Computed values

rev-vdW-DF2 predicts that the reaction CH2CHCH* + O* → CH2CCH* + OH* on Rh(100) (remark: this method missed its lab check) has a ΔE‡ from the separately adsorbed reactants of 1.21 eV.